First-principles data

| compound | symmetry | case | theory | remark | result |
|---|---|---|---|---|---|
| rhombohedral Ta-W-Mo compound Ta2W2Mo | R-3m | (10-11) surface plane, 11.3 Å slab | hybrid DFT (HSE06) | - | work function 3.76 eV |
| trigonal Ag-Zn-Ga compound AgZnGa | P3m1 | (11-20) surface plane, 7.3 Å slab | hybrid DFT (HSE06) | doubtful: it includes the strain energy of another functional's geometry | surface energy 0.75 J/m² |
| Ge2O3 | - | 2D sheet | DFT-LDA | - | ionization potential 6.14 eV |
| MnAu8Cu2 | C2/m | - | DFT (r2SCAN) | - | density of states within about 0.4 eV of the Fermi level 0.289 states/eV per atom; spin polarisation near the Fermi level -3.83 %; largest spin moment on one atom 4.374 μB |
| orthorhombic nickel vanadium sulfide (Ni2VS4) | Imma | point defect In_Ni (4-fold site), site fraction 1/8 | DFT (PBEsol) | - | density of states within about 0.4 eV of the Fermi level 0.589 states/eV per atom; net spin moment of the cell 0.000 μB; largest spin moment on one atom 0.000 μB |
| tetragonal ytterbium gold silicide (YbAu2Si2) | I4/mmm | - | DFT (r2SCAN) | doubtful | density of states within about 0.2 eV of the Fermi level 0.862 states/eV per atom |
| La2OS2 | Ibam | Se substituting for O, 1 in 6 | MACE-MPA-0 (machine-learned potential) | - | substitution energy 5.01 eV |
| hexagonal zirconium iron germanide (ZrFe3Ge2) | P63/mmc | neutral point defect Fe_i, 36-atom simulation cell, with respect to the elemental phases | DFT (PBEsol) | - | defect formation energy 0.87 eV |
| cubic potassium sodium copper fluoride (K2NaCuF6) | Fm-3m | - | hybrid DFT (HSE06) | - | calculated widest gap near the Fermi level 4.902 eV; calculated gap between filled and empty levels 3.711 eV; largest spin moment on one atom 1.256 μB |
| orthorhombic CdCa2AsSb | Cmc21 | - | DFT (PBEsol) | - | energy of formation -0.88 eV per atom |
| orthorhombic ordered W0.5Mo0.5Ru2Ir | Amm2 | neutral point defect Vac_Ir, 32-atom simulation cell, with respect to the elemental phases | DFT (r2SCAN) | - | defect formation energy 3.67 eV |
| cubic Ca-Cu-Ga compound Ca3Cu4Ga4 | I-43m | (100) surface plane, 11.2 Å slab | hybrid DFT (HSE06) | doubtful: it includes the strain energy of another functional's geometry | surface energy 1.23 J/m² |